Simulation summary

Crystal	Space group	Case	Functional	Remark	Result
Pu4SeS3	Pm-3m	-	MACE-MPA-0 (machine-learned potential)	-	average volume per atom 22.8 A^3/atom
SnBa3Cl2(001) surface	Immm, No. 71	13.7 Å film	LDA	-	VBM depth below vacuum 1.04 eV
Ru2FeSc3Si3	Amm2, No. 38	-	PBEsol	-	average distance from Fe to its 4 nearest neighbors 2.424 angstrom
Sn2Cu4AgPd	Pm, No. 6	-	r2SCAN	-	unit-cell edge length a 4.787 angstrom; b 4.412 angstrom; unit cell dimension c 5.757 angstrom
CuRuCaSi2	-	film, in (100) orientation,, about 8 Å thick	HSE06	-	electron work function 3.91 eV
B2 NiAl	Pm-3m	Rh substituting for Ni, 1 in 16	PBEsol	-	substitution energy -0.66 eV
Pt3Ni7	C2/m	(100) surface, 12.8 Å film	PBEsol	-	net spin moment 0.62 Bohr magnetons per atom
Ir2InGa	P4/mmm	-	OFR2	-	mean density of states in a window of roughly ±0.2 eV centred on E_F 0.311 states/eV per atom; Fermi-surface average of v_F 7.766 10⁵ m/s
PdRb2F6(111) surface	Fm-3m, No. 225	4.9 Å film	rev-vdW-DF2	-	computed smallest direct gap 2.622 eV
Al3NiTa2	R-3m, No. 166	Au substituting for Ni, 1 in 4	r2SCAN	-	mean density of states in a window of roughly ±0.4 eV centred on E_F 0.437 states/eV per atom
Zr5Ga3	-	(101) film, about 7 Å thick	LDA	-	electron work function 4.01 eV
Sr3LaPd4	P4/mmm	neutral Sr vacancy (8-fold site), 32-atom cell	r2SCAN	-	average outward relaxation of the first-neighbor shell around the defect 0.322 angstrom; maximum host-atom displacement 1.431 angstrom
antiperovskite InSc3N	-	Lu substituting for In, 14.3% Lu	r2SCAN	-	mean density of states in a window of roughly ±0.4 eV centred on E_F 0.578 states/eV per atom
In3Pd12Hf	P4/mmm, No. 123	Pt substituting for Pd (site 2 of 5), 1 in 24	r2SCAN	-	mean density of states in a window of roughly ±0.4 eV centred on E_F 0.590 states/eV per atom
Ga5InPAs5	P2, No. 3	Fe substituting for Ga (site 2 of 3), 1 in 10	HSE06	doubtful: the run may have ended in a false, metastable or unconverged electronic or spin state	computed largest energy gap near the Fermi level 0.755 eV; computed energy gap between occupied and unoccupied states 0.000 eV; net magnetic moment of the simulation cell (spin only) 3 μ_B; largest on-site spin moment 3.280 μ_B
TiBr2	-	vanadium substituting for Ti in a sheet, 12.5% V	PBEsol	-	net magnetic moment of the simulation cell (spin only) 0.973 μ_B; largest on-site spin moment 0.422 μ_B
GaCo3Hf3	Cmcm, No. 63	Sn substituting for Ga, 1 in 6	HISS	-	mean density of states in a window of roughly ±0.4 eV centred on E_F 0.465 states/eV per atom
In6CuSb2	P-62m, No. 189	-	PBEsol	without LO-TO splitting	highest phonon wavenumber at q = 0 (without LO–TO splitting) 144 cm-1
AgTbTe2(100) surface	P-421m, No. 113	6.9 Å film	PBEsol	not the ground state; doubtful: the cell isn't fully relaxed	electron work function 5.15 eV
VN(110) surface	I41md, No. 109	4.7 Å film	HISS	-	VBM depth below vacuum 3.92 eV
Ga3Pd(100) surface	Cmcm, No. 63	5.1 Å film	r2SCAN+SOC	doubtful	mean density of states in a window of roughly ±0.2 eV centred on E_F 0.390 states/eV per atom
Li3CeSb2	P-3m1	-	HISS	-	net spin moment 0.17 Bohr magnetons per atom
Sc2Au2Zn3	C2/m	(100) surface, 13.2 Å film	mBEEF	-	electron work function 3.83 eV
Hf6NbC7	R-3m	neutral C interstitial, 42-atom cell, from the pure elements	r2SCAN+rVV10	-	E_form 4.10 eV
Cr2Pd9Sb	P4/mmm	neutral Pd vacancy (site 1 of 4), 24-atom cell	r2SCAN	-	average outward relaxation of the first-neighbor shell around the defect -0.046 angstrom; maximum host-atom displacement 0.080 angstrom
Al2Co3Si(110) surface	P4/mmm, No. 123	7.9 Å film	r2SCAN	-	net spin moment 0.02 Bohr magnetons per atom
MoZr2HfN4	P3m1, No. 156	Nb substituting for Hf, 1 in 4	HSE06	-	mean density of states in a window of roughly ±0.4 eV centred on E_F 0.356 states/eV per atom
Bi2CoTi4(101) surface	I4/mcm, No. 140	4.4 Å film	PBEsol	-	surface energy 1.57 J/m^2
VPt7Ge2	I4/mmm	Hf substituting for V, 1 in 5	r2SCAN	-	unit-cell edge length a 3.968 angstrom; unit cell dimension c 20.32 angstrom; ⟨d⟩ from the doped site to its 12 NNs 2.820 angstrom; relative variation of the volume per atom 0.647 %
SnSiGe2(010) surface	Imm2, No. 44	13.6 Å film, hydrogen-capped	r2SCAN	-	VBM depth below vacuum 4.23 eV
Pt5W(100) surface	Cmmm, No. 65	7.8 Å film	r2SCAN	-	surface energy 2.24 J/m^2
SnGaTe	R-3m, No. 166	-	vdW-DF3-opt1	-	mean density of states in a window of roughly ±0.2 eV centred on E_F 0.146 states/eV per atom